First-principles data

bare (001) surface of C54-TiSi2, surface Si atom (bonded to 2 Si and 4 Ti, and to Si of the adsorbate; 0.1 Å below the adsorbate-free surface's top heavy atom; one of 2 alike) beside reacted SiI4 (split into Si (on Si and Ti) and 4 × I (on Ti)), surface coverage 0.64 nm⁻²; PBEsol ΔSCF on r2SCAN+rVV10 geometries (remark: its lab check passed, but had no case like this; the thin slab distorts; the surface is metastable, as it has a lower form; other products may be lower); Si 2p3/2 BE (vs. EF, one-point calibration to experiment) 99.25 eV; Si 2p3/2 chemical shift referenced to the substrate's own Si 2p3/2 line 0.10 eV
MgZn3Se4 [P-43m], Sn on Zn's site, an ordered alloy; r2SCAN with HSE06 band edges (remark: the host's gap may be too narrow); trap level Et − Ev (1+/2+) 1.16 eV; trap depth Ec − Et (1+/2+) 1.48 eV; trap level Et − Ev (0/1+) 1.56 eV; trap depth Ec − Et (0/1+) 1.08 eV
pristine RuAl(110), ordered monolayer of the carboxylic acid C13H26O2 (R-COOH → RCOO* + ½ H2, R = dodecyl), molecules packed at 3.19 per nm², 2 to a cell; rev-vdW-DF2 (remark: this kind of calculation missed its lab check; r2SCAN+rVV10's magnetism here may be an artefact); SAM thickness (uncoated surface's top atom to molecules' top atom, H atoms excluded) 11.4 Å
α-cristobalite SiO2(101) with 4.9 single silanols per nm², band of the O-H stretch of weakly hydrogen-bonded OH bonded to Hf and Si (one mode per cell) at the reacting site after the step Ta-O-H* + HfCl4 → Ta-O-HfCl3* + HCl (earlier: TaCl5 binds at O-H and loses Cl as HCl, then H2O replaces the grafted group's Cl with OH, releasing HCl (four times)), 1.6 nm² cell; DFT-PBEsol (remark: such values missed their lab check in r2SCAN+rVV10; the product may have lower forms); wave number (harmonic) 3301 1/cm
clean (10-10) face of ZnO in the wurtzite structure, etch step CH2F2(g) → CH2F (on 1 O and 1 Zn) + F (on 1 Zn), with the surface's Zn-O formed, and Zn-O parted (CH2F2 breaking its C-F bond), computational cell spanning 1.34 nm² in the surface plane; transition-state theory on RPBE//r2SCAN+rVV10 (remark: not checked against measurements); log₁₀ of the barrier-crossing rate (s⁻¹ per free site) from the gas phase at 25 °C and 1 Torr -22.1; log₁₀ of the barrier-crossing rate (s⁻¹ per free site) from the gas phase at 250 °C and 1 Torr -11.8; log₁₀ of the barrier-crossing rate (s⁻¹ per free site) from the gas phase at 600 °C and 1 Torr -6.1
atomic H adsorbed on Si-terminated tetragonal WSi2(112) precovered with 7.2 Si per nm², 1.24 nm² cell; r2SCAN+rVV10//rev-vdW-DF2 (remark: the same calculation in rev-vdW-DF2 missed its lab check on clean surfaces; the surface itself rearranges; an adsorbed state may be short-lived); ΔE_form, H2(g) reference -0.58 eV; change in adsorption energy relative to the clean surface (positive = weaker binding) 0.11 eV
hydroxylated (0001) face of hexagonal-phase La2O3 in a rearranged configuration with OH, after adsorbing 5.0 molecules of HF per square nanometer, removal of one surface atom as H2O(g), simulation cell with a 1.20 nm² cross-section parallel to the surface; RPBE//r2SCAN+rVV10 (remark: not checked against measurements; a rebuilt layer, which a real surface needn't reach; an upper bound); lowest-energy removal cost among the sites examined, any ligands taken off the surface 0.86 eV
clean TiN(100) surface, N atom (in C4H10N; bonded to 2 C, and to Ti of the surface) of the adsorbed product of the step SiH2(NEt2)2 → SiH2(NEt2)* + NEt2*, surface coverage 0.86 nm⁻²; r2SCAN+rVV10 (remark: the program warned about the relaxation's electronic state; the product may have lower forms); shortest N-C bond distance 1.44 Å; maximum N–C bond length 1.45 Å; r(N_ads–Ti_surf) 1.98 Å; vertical offset Δz from the highest non-H atom of the pre-adsorption surface 2.1 Å